Calculated properties

- a Si dangling bond (backed by three C) near the interface of nitrided SiO2 on the polar faces of 4H-SiC, 0.7 Å into the 4H-SiC from interface 1, the Si face, (0001), of 4H-SiC against nitrided SiO2, total charge 0, reaction: Si-H + HF → Si-F + H2: HSE06 hybrid DFT (remark: one path at one site in one model; the products have a lower arrangement; not checked against measurements) reverse barrier 2.61 eV, reaction energy (final less initial state) -0.85 eV
- a Si dangling bond (backed by two O and one Si) near the interface of SiO2 on Si(001) (model 2), 0.9 Å into the amorphous SiO2 from interface 1, total charge 0, reaction: Si-F + H2O → Si-OH + HF: r2SCAN+rVV10 (remark: one path at one site in one model; the products have a lower arrangement; not checked against measurements) reverse barrier 0.86 eV, reaction energy (final less initial state) 0.43 eV
- germanium dangling bond back-bonded to three germanium atoms near the interface of HfO2 with Ge(001), 0.6 Å into the Ge from interface 1, the upper (001) face of Ge against HfO2, total charge 0, reaction: Ge• + HCl → Ge-Cl + H: r2SCAN+rVV10 (remark: one path at one site in one model; the released atom ends up bonded, not free; an end point may not be fully relaxed; more than one step, with one saddle converged; not checked against measurements) reverse barrier 0.45 eV
- α-cristobalite SiO2(101) surface with 4.9 single silanol groups/nm², reaction O-Zr(NMe2)3* + N2H4 → O-Zr(NMe2)2(NHNH2)* + HNMe2 (co-reactant's ligand exchange; following O-H* + Zr(NMe2)4 → O-Zr(NMe2)3* + HNMe2; the grafted Zr is bonded to one O and one OH of the surface), slab area 1.63 nm² per cell: HSE06-D3(BJ)//r2SCAN+rVV10 with a ωB97M-V cluster correction (remark: r2SCAN+rVV10 missed its lab check on barriers; a barrierless path may exist; other bonds change too; the starting surface has a lower form) reverse barrier (from the adsorbed products) 0.91 eV
- Si(111), with one H on each top Si atom, etch step (*Si)GeCl3 + Cl(g) → *Si• + GeCl4(g) (Cl• breaking the last Ge-Si back bond, from the Ge side), 1.15 nm² cell: r2SCAN+rVV10 (remark: this method missed its lab check on barriers; its electronic state is in doubt; semilocal DFT tends to lower or remove radicals' barriers) reverse barrier (from the adsorbed products) 1.18 eV
- V_O close to the interface of SiO2 with unstrained Si0.25Ge0.75(001), 0.1 Å into the Si0.25Ge0.75 from interface 1, total charge 0, reaction: Si-Si + HF → Si-F + H-Si: r2SCAN+rVV10 (remark: one path at one site in one model; an end point may not be fully relaxed; the path dips below its end; not checked against measurements) reverse barrier 1.72 eV
- hydroxylated h-La2O3(0001) with 10.0 OH/nm², reaction OH* + phenol → OPh* + H2O (surface group's replacement), periodic surface cell, 1.20 nm²: RPBE//r2SCAN+rVV10 (remark: not checked against measurements; a barrierless path may exist; a higher saddle may lie on the way; the product isn't quite the equation's; the saddle covers only a later part of the step; the saddle covers only part of the step) reverse barrier (largest rise from a minimum to a saddle) 0.10 eV
- bare Pt(111), reaction MoOCl4 → MoOCl3* + Cl* (dissociative adsorption), 1.07 nm² cell: rev-vdW-DF2//r2SCAN+rVV10 (remark: r2SCAN+rVV10 missed its lab check on barriers; a barrierless path may exist; a higher saddle may lie on the way; its electronic state is in doubt; the path was followed in a higher electronic state; the saddle covers only a later part of the step; the saddle covers only part of the step) reverse barrier 0.20 eV
- amorphous Si2N2O with 1.7 × 10¹⁴ NH2/cm², 3.4 × 10¹⁴ OH/cm² and 3.4 × 10¹⁴ NH/cm², etch step (*NH)(*O)SiF2 + HF(g) + H2O(g) → (*NH)SiF3 + *OH + H2O(g) (HF breaking the Si-O back bond, with H2O as the proton's relay; once the site has reacted with 1 HF), the Si atom with initial neighbours F 1.58 Å, F 1.60 Å, O 1.62 Å, N 1.68 Å, cleaving its 1.62 Å bond, 1.18 nm² slab cell: r2SCAN+rVV10 (remark: this method missed its lab check on barriers; a higher saddle may lie on the way; a lower path may exist; its edge-sharing tetrahedra may be unusually reactive; one patch of a glass that a learned potential made; one site of one small amorphous model; the saddle covers only a later part of the step; the saddle covers only part of the step; the surface is metastable, as it has a lower form) reverse barrier (from the adsorbed products) 2.23 eV
- a Si dangling bond (backed by two Si and one Ge) near the interface of HfO2/SiO2 on Si0.5Ge0.5(001) strained to Si, 0.6 Å into the Si0.5Ge0.5 from interface 4, the lower (001) face of Si0.5Ge0.5 against SiO2, total charge +1, reaction: Si-H + H on an anion → bare Si + H2: HSE06 hybrid DFT (remark: one path at one site in one model; this method missed its lab check) reverse barrier 0.34 eV
- a Ga dangling bond (backed by two As and one O) near the interface of Al2O3 on Ga-terminated GaAs(001), 0.8 Å into the GaAs from interface 1, the upper cation-terminated (001) face of GaAs against Al2O3, total charge 0, reaction: among the atoms of Ga-H + HF, a step that breaks Ga-H, Al-O, Al-O, O-Al and F-H and forms Ga-O, O-Al, O-Al, Al-F, Al-F, Al-O, Al-O and H-H: HISS (remark: one path at one site in one model; a more direct path may be much lower; a doubtful saddle; no saddle lies above both ends; the products have a lower arrangement; not checked against measurements) reverse barrier 1.19 eV
- fluorinated monoclinic HfO2(-111), with 18.3 F per nm², ligand transfer F* + HBr → Br* + HF, which hands Br to a top Hf atom (originally bonded to 5 F and 3 O), 1.31 nm² cell: rev-vdW-DF2//r2SCAN+rVV10 (remark: r2SCAN+rVV10 missed its lab check on barriers; a higher saddle may lie on the way; a lower path may exist; a surface atom is also pulled from its site; other bonds change too; the saddle covers only part of the step; the starting site has a lower form; the surface is metastable, as it has a lower form) reverse barrier (from the adsorbed products) 0.58 eV
- Si₂Ge≡Ge• centre near the SiO2/relaxed Si0.5Ge0.5(001) interface, 0.5 Å into the Si0.5Ge0.5 from interface 2, total charge 0, reaction: Ge-H → bare Ge + H in a nearby bond: HSE06 hybrid DFT (remark: one path at one site in one model; the climb out of an intermediate well exceeds this barrier; more than one step, with one saddle converged; the products have a lower arrangement; this method missed its lab check) reverse barrier 0.31 eV
- β-Si3N4(0001) terminated with 6.0 NH2 and 6.0 NH groups per nm², reaction N-H* + B2H6 → N-B2H5* + H2 (first ligand exchange), periodic surface cell, 1.50 nm²: HSE06-D3(BJ)//r2SCAN+rVV10 (remark: r2SCAN+rVV10 missed its lab check on barriers; a higher saddle may lie on the way; other bonds change too; the saddle covers only a later part of the step; the saddle covers only part of the step) reverse barrier (from the adsorbed products) 1.64 eV
- AlN(10-10) passivated with a single NH2 on every outermost Al and a single H on every outermost N, etch step *Al + *NH + HF(g) + HF(g) → *Al-F + *NH-H + HF(g) (HF splitting its H-F bond over Al and NH, with a second HF as the proton's relay), supercell cross-section 0.93 nm²: r2SCAN+rVV10 (remark: not checked against measurements; a higher saddle may lie on the way; other bonds change too; the saddle covers only a later part of the step; the saddle covers only part of the step) reverse barrier (from the adsorbed products) 0.08 eV
- oxygen vacancy (V_O) in the vicinity of the HfO2/Si(001) interface, 2.7 Å into the amorphous HfO2 from interface 1, the upper (001) face of Si against HfO2, total charge 0, reaction: the O vacancy + H2 → 2 H on its cations: HSE06 hybrid DFT (remark: one path at one site in one model; the H2 is bound to the site; a doubtful saddle; no saddle lies above both ends; not checked against measurements) reverse barrier 2.06 eV